Computed values

Task: estimate the DFT (r2SCAN) result for Ga migration by the vacancy mechanism in MgO in Fm-3m (path: the lowest for long-range travel, on Mg's site, paired with a vacancy of Mg, charge -1) (remark: a rival form or path lies close; not checked against measurements).
Answer: diffusion barrier at -1.5% volume change under isotropic (hydrostatic) strain 2.145 eV, diffusion barrier at +1.5% volume change under isotropic (hydrostatic) strain 2.019 eV, activation energy for migration in the most favorable orientation, (001) biaxial strain of -2% 2.122 eV, activation energy for migration in the most favorable orientation, (001) biaxial strain of +2% 1.862 eV, migration energy at -1% strain under uniaxial stress along [110], most favorable orientation 2.054 eV and migration energy at +1% strain under uniaxial stress along [110], most favorable orientation 1.940 eV

Q: What does DFT (r2SCAN) give for Mn_i diffusion in monoclinic hafnium(IV) oxide (path: the lowest for long-range travel along one line, charge +2) (remark: a change of spin could lower the barrier; the supercell may bias an open shell's anisotropy; a doubtful electronic state; not checked against measurements)?
A: The diffusion barrier at -1.5% volume change under isotropic (hydrostatic) strain is 3.562 eV, the diffusion barrier at +1.5% volume change under isotropic (hydrostatic) strain is 3.224 eV, the migration energy at -2% biaxial strain in the (001) plane is 3.365 eV, the migration barrier Em, uniaxially stressed along [100] to -1% strain is 3.419 eV and the migration barrier Em, uniaxially stressed along [100] to +1% strain is 3.332 eV.

Q: What does DFT (r2SCAN) give for Zn_i diffusion in diamond cubic elemental silicon in Fd-3m, cubic (path: the lowest for long-range travel, charge 0) (remark: this method missed its lab check)?
A: The diffusion barrier at -1.5% volume change under isotropic (hydrostatic) strain is 0.908 eV, the diffusion barrier at +1.5% volume change under isotropic (hydrostatic) strain is 0.872 eV, the activation energy for migration in the most favorable orientation, (001) biaxial strain of -2% is 0.896 eV, the activation energy for migration in the most favorable orientation, (001) biaxial strain of +2% is 0.815 eV, the migration energy at -1% strain under uniaxial stress along [110], most favorable orientation is 0.847 eV and the migration energy at +1% strain under uniaxial stress along [110], most favorable orientation is 0.816 eV.

Task: estimate the DFT (r2SCAN) result for Na_i diffusion in alpha-aluminum(III) oxide in R-3c, rhombohedral (path: the lowest for long-range travel within one plane, charge +1) (remark: not checked against measurements).
Answer: diffusion barrier at -1.5% volume change under isotropic (hydrostatic) strain 2.808 eV, diffusion barrier at +1.5% volume change under isotropic (hydrostatic) strain 2.539 eV, migration energy at -2% biaxial strain in the (001) plane 2.756 eV, migration energy at +2% biaxial strain in the (001) plane 2.554 eV, migration energy at -1% strain under uniaxial stress along [100], most favorable orientation 2.660 eV and migration energy at +1% strain under uniaxial stress along [100], most favorable orientation 2.613 eV

Task: estimate the DFT (r2SCAN) result for Ag_i diffusion in 4H-carborundum (path: the lowest for long-range travel within one plane, charge +1) (remark: a rival form or path lies close; not checked against measurements).
Answer: diffusion barrier at -1.5% volume change under isotropic (hydrostatic) strain 0.495 eV, diffusion barrier at +1.5% volume change under isotropic (hydrostatic) strain 0.428 eV, migration energy at -2% biaxial strain in the (001) plane 0.349 eV, migration energy at +2% biaxial strain in the (001) plane 0.604 eV, migration energy at -1% strain under uniaxial stress along [100], most favorable orientation 0.415 eV and migration energy at +1% strain under uniaxial stress along [100], most favorable orientation 0.473 eV

Task: estimate the DFT (r2SCAN) result for F migration by the interstitial mechanism in hexagonal La2O3 in P-3m1 (path: the lowest for long-range travel within one plane, charge -1) (remark: not checked against measurements).
Answer: diffusion barrier at -1.5% volume change under isotropic (hydrostatic) strain 1.491 eV, diffusion barrier at +1.5% volume change under isotropic (hydrostatic) strain 1.022 eV, migration energy at -2% biaxial strain in the (001) plane 1.035 eV, migration energy at +2% biaxial strain in the (001) plane 1.411 eV, migration energy at -1% strain under uniaxial stress along [100], most favorable orientation 1.188 eV and migration energy at +1% strain under uniaxial stress along [100], most favorable orientation 1.232 eV

Task: estimate the DFT (r2SCAN) result for Na_i diffusion in monoclinic indium gallium zinc oxide (InGaZnO4) in P2/m, monoclinic (with its cations ordered, path: the lowest for long-range travel along one line, charge +1) (remark: a rival form or path lies close; not checked against measurements).
Answer: diffusion barrier at -1.5% volume change under isotropic (hydrostatic) strain 0.878 eV, diffusion barrier at +1.5% volume change under isotropic (hydrostatic) strain 0.692 eV, migration energy at -2% biaxial strain in the (001) plane 0.714 eV, migration energy at +2% biaxial strain in the (001) plane 0.929 eV, migration barrier Em, uniaxially stressed along [100] to -1% strain 0.822 eV and migration barrier Em, uniaxially stressed along [100] to +1% strain 0.740 eV

Q: What does DFT (PBEsol) give for F_i diffusion in alpha-aluminium (path: the lowest for long-range travel) (remark: this method missed its lab check)?
A: The diffusion barrier at -1.5% volume change under isotropic (hydrostatic) strain is 0.514 eV, the diffusion barrier at +1.5% volume change under isotropic (hydrostatic) strain is 0.458 eV, the activation energy for migration in the most favorable orientation, (111) biaxial strain of -2% is 0.473 eV, the activation energy for migration in the most favorable orientation, (111) biaxial strain of +2% is 0.434 eV, the migration energy at -1% strain under uniaxial stress along [100], most favorable orientation is 0.488 eV and the migration energy at +1% strain under uniaxial stress along [100], most favorable orientation is 0.473 eV.

Task: estimate the DFT (r2SCAN) result for Na_i diffusion in bixbyite diindium trioxide in Ia-3, cubic (path: the lowest for long-range travel, charge +1) (remark: a rival form or path lies close; not checked against measurements).
Answer: diffusion barrier at -1.5% volume change under isotropic (hydrostatic) strain 1.321 eV, diffusion barrier at +1.5% volume change under isotropic (hydrostatic) strain 1.147 eV, activation energy for migration in the most favorable orientation, (001) biaxial strain of -2% 1.217 eV, activation energy for migration in the most favorable orientation, (001) biaxial strain of +2% 1.002 eV, migration energy at -1% strain under uniaxial stress along [110], most favorable orientation 1.184 eV and migration energy at +1% strain under uniaxial stress along [110], most favorable orientation 1.138 eV

Q: What does DFT (r2SCAN) give for B_i diffusion in zircon (ZrSiO4) (path: the lowest for long-range travel along one line, charge +3) (remark: not checked against measurements)?
A: The diffusion barrier at -1.5% volume change under isotropic (hydrostatic) strain is 0.563 eV, the diffusion barrier at +1.5% volume change under isotropic (hydrostatic) strain is 0.489 eV, the migration energy at -2% biaxial strain in the (001) plane is 0.640 eV, the migration energy at +2% biaxial strain in the (001) plane is 0.417 eV, the migration energy at -1% strain under uniaxial stress along [100], most favorable orientation is 0.545 eV and the migration energy at +1% strain under uniaxial stress along [100], most favorable orientation is 0.488 eV.

Q: What does RPBE give for the Sn–vacancy pair moving on the Co sublattice in α-cobalt metal (path: the lowest for long-range travel) (remark: a rival form or path lies close; this method missed its lab check)?
A: The diffusion barrier at -1.5% volume change under isotropic (hydrostatic) strain is 1.159 eV, the diffusion barrier at +1.5% volume change under isotropic (hydrostatic) strain is 1.078 eV, the migration energy at -2% biaxial strain in the (001) plane is 1.246 eV, the migration energy at +2% biaxial strain in the (001) plane is 0.978 eV, the migration energy at -1% strain under uniaxial stress along [100], most favorable orientation is 1.122 eV and the migration energy at +1% strain under uniaxial stress along [100], most favorable orientation is 1.089 eV.

Task: estimate the DFT (PBEsol) result for the Ge–vacancy pair moving on the Rh sublattice in fcc elemental rhodium (path: the lowest for long-range travel) (remark: this method missed its lab check).
Answer: diffusion barrier at -1.5% volume change under isotropic (hydrostatic) strain 1.697 eV, diffusion barrier at +1.5% volume change under isotropic (hydrostatic) strain 1.568 eV, activation energy for migration in the most favorable orientation, (111) biaxial strain of -2% 1.649 eV, activation energy for migration in the most favorable orientation, (111) biaxial strain of +2% 1.444 eV, migration energy at -1% strain under uniaxial stress along [100], most favorable orientation 1.607 eV and migration energy at +1% strain under uniaxial stress along [100], most favorable orientation 1.531 eV

Q: What does DFT (PBEsol) give for H_i diffusion in bcc elemental tantalum (path: the lowest for long-range travel) (remark: this method missed its lab check)?
A: The diffusion barrier at -1.5% volume change under isotropic (hydrostatic) strain is 0.186 eV, the diffusion barrier at +1.5% volume change under isotropic (hydrostatic) strain is 0.182 eV, the activation energy for migration in the most favorable orientation, (110) biaxial strain of -2% is 0.170 eV, the activation energy for migration in the most favorable orientation, (110) biaxial strain of +2% is 0.120 eV, the migration energy at -1% strain under uniaxial stress along [100], most favorable orientation is 0.176 eV and the migration energy at +1% strain under uniaxial stress along [100], most favorable orientation is 0.165 eV.

Task: estimate the DFT (r2SCAN) result for Sb migration by the interstitial mechanism in beta-Si3N4 in P63/m (path: the lowest for long-range travel along one line, charge +1) (remark: not checked against measurements).
Answer: diffusion barrier at -1.5% volume change under isotropic (hydrostatic) strain 0.073 eV, diffusion barrier at +1.5% volume change under isotropic (hydrostatic) strain 0.076 eV, migration energy at -2% biaxial strain in the (001) plane 0.101 eV, migration energy at +2% biaxial strain in the (001) plane 0.051 eV, migration barrier Em, uniaxially stressed along [100] to -1% strain 0.086 eV and migration barrier Em, uniaxially stressed along [100] to +1% strain 0.077 eV

Task: estimate the DFT (r2SCAN) result for interstitial vanadium diffusion in cubic carbon (C) in Fd-3m, cubic (path: the lowest for long-range travel, charge 0) (remark: a rival form or path lies close; a doubtful electronic state; this method missed its lab check).
Answer: diffusion barrier at -1.5% volume change under isotropic (hydrostatic) strain 2.132 eV, diffusion barrier at +1.5% volume change under isotropic (hydrostatic) strain 2.088 eV, activation energy for migration in the most favorable orientation, (001) biaxial strain of -2% 2.069 eV, activation energy for migration in the most favorable orientation, (001) biaxial strain of +2% 2.003 eV, migration energy at -1% strain under uniaxial stress along [110], most favorable orientation 2.198 eV and migration energy at +1% strain under uniaxial stress along [110], most favorable orientation 2.251 eV

Task: estimate the DFT (r2SCAN) result for the La–vacancy pair moving on the Al sublattice in wurtzite aluminium nitride in P63mc, hexagonal (path: the lowest for long-range travel within one plane, charge -3) (remark: a rival form or path lies close; not checked against measurements).
Answer: diffusion barrier at -1.5% volume change under isotropic (hydrostatic) strain 3.367 eV, diffusion barrier at +1.5% volume change under isotropic (hydrostatic) strain 3.300 eV, migration energy at -2% biaxial strain in the (001) plane 3.096 eV, migration energy at +2% biaxial strain in the (001) plane 3.463 eV, migration energy at -1% strain under uniaxial stress along [100], most favorable orientation 3.262 eV and migration energy at +1% strain under uniaxial stress along [100], most favorable orientation 3.310 eV

Task: estimate the DFT (PBEsol) result for H_i diffusion in cubic wolfram (W) in Im-3m, cubic (path: the lowest for long-range travel) (remark: this method missed its lab check).
Answer: diffusion barrier at -1.5% volume change under isotropic (hydrostatic) strain 0.210 eV, diffusion barrier at +1.5% volume change under isotropic (hydrostatic) strain 0.203 eV, activation energy for migration in the most favorable orientation, (110) biaxial strain of -2% 0.190 eV, activation energy for migration in the most favorable orientation, (110) biaxial strain of +2% 0.118 eV, migration energy at -1% strain under uniaxial stress along [100], most favorable orientation 0.194 eV and migration energy at +1% strain under uniaxial stress along [100], most favorable orientation 0.175 eV

Task: estimate the DFT (PBEsol) result for He_i diffusion in rock-salt titanium(IV) carbide in Fm-3m, cubic (path: the lowest for long-range travel) (remark: not checked against measurements).
Answer: diffusion barrier at -1.5% volume change under isotropic (hydrostatic) strain 0.410 eV, diffusion barrier at +1.5% volume change under isotropic (hydrostatic) strain 0.357 eV, activation energy for migration in the most favorable orientation, (001) biaxial strain of -2% 0.315 eV, migration energy at -1% strain under uniaxial stress along [100], most favorable orientation 0.298 eV and migration energy at +1% strain under uniaxial stress along [100], most favorable orientation 0.322 eV

Q: What does DFT (r2SCAN) give for the Cl–vacancy pair moving on the S sublattice in zinc-blende ZnS (path: the lowest for long-range travel, charge +1) (remark: a rival form or path lies close; not checked against measurements)?
A: The diffusion barrier at -1.5% volume change under isotropic (hydrostatic) strain is 2.892 eV, the diffusion barrier at +1.5% volume change under isotropic (hydrostatic) strain is 2.434 eV, the activation energy for migration in the most favorable orientation, (001) biaxial strain of +2% is 2.396 eV, the migration energy at -1% strain under uniaxial stress along [110], most favorable orientation is 2.713 eV and the migration energy at +1% strain under uniaxial stress along [110], most favorable orientation is 2.543 eV.

Task: estimate the DFT (r2SCAN) result for F migration by the interstitial mechanism in rutile SnO2 in P42/mnm (path: the lowest for long-range travel along one line, charge +1) (remark: a rival form or path lies close; not checked against measurements).
Answer: diffusion barrier at -1.5% volume change under isotropic (hydrostatic) strain 1.596 eV, diffusion barrier at +1.5% volume change under isotropic (hydrostatic) strain 1.570 eV, migration energy at -2% biaxial strain in the (001) plane 1.652 eV, migration energy at +2% biaxial strain in the (001) plane 1.525 eV, migration energy at -1% strain under uniaxial stress along [100], most favorable orientation 1.576 eV and migration energy at +1% strain under uniaxial stress along [100], most favorable orientation 1.564 eV

Q: What does DFT (r2SCAN) give for Be_i diffusion in m-zirconium(IV) oxide (path: the lowest for long-range travel along one line, charge +2) (remark: not checked against measurements)?
A: The diffusion barrier at -1.5% volume change under isotropic (hydrostatic) strain is 0.638 eV, the migration energy at +2% biaxial strain in the (001) plane is 0.586 eV, the migration barrier Em, uniaxially stressed along [100] to -1% strain is 0.605 eV and the migration barrier Em, uniaxially stressed along [100] to +1% strain is 0.537 eV.

Q: What does DFT (r2SCAN) give for Si migration by the interstitial mechanism in anatase TiO2 in I41/amd (path: the lowest for long-range travel, charge +4) (remark: not checked against measurements)?
A: The diffusion barrier at -1.5% volume change under isotropic (hydrostatic) strain is 1.667 eV, the diffusion barrier at +1.5% volume change under isotropic (hydrostatic) strain is 1.767 eV, the migration energy at -2% biaxial strain in the (001) plane is 1.733 eV, the migration energy at +2% biaxial strain in the (001) plane is 1.686 eV, the migration energy at -1% strain under uniaxial stress along [100], most favorable orientation is 1.711 eV and the migration energy at +1% strain under uniaxial stress along [100], most favorable orientation is 1.705 eV.

Q: What does DFT (r2SCAN) give for P_i diffusion in zinc-blende boron monoarsenide (path: the lowest for long-range travel, charge -1) (remark: a rival form or path lies close; not checked against measurements)?
A: The diffusion barrier at -1.5% volume change under isotropic (hydrostatic) strain is 1.600 eV, the diffusion barrier at +1.5% volume change under isotropic (hydrostatic) strain is 1.560 eV, the activation energy for migration in the most favorable orientation, (001) biaxial strain of -2% is 2.030 eV, the activation energy for migration in the most favorable orientation, (001) biaxial strain of +2% is 1.740 eV, the migration energy at -1% strain under uniaxial stress along [110], most favorable orientation is 1.580 eV and the migration energy at +1% strain under uniaxial stress along [110], most favorable orientation is 1.491 eV.

Task: estimate the DFT (r2SCAN) result for Mg_i diffusion in zinc-blende gallium monoarsenide (path: the lowest for long-range travel, charge +2) (remark: a rival form or path lies close; this method missed its lab check).
Answer: diffusion barrier at -1.5% volume change under isotropic (hydrostatic) strain 0.874 eV, diffusion barrier at +1.5% volume change under isotropic (hydrostatic) strain 0.825 eV, activation energy for migration in the most favorable orientation, (001) biaxial strain of -2% 0.882 eV, activation energy for migration in the most favorable orientation, (001) biaxial strain of +2% 0.808 eV, migration energy at -1% strain under uniaxial stress along [110], most favorable orientation 0.841 eV and migration energy at +1% strain under uniaxial stress along [110], most favorable orientation 0.825 eV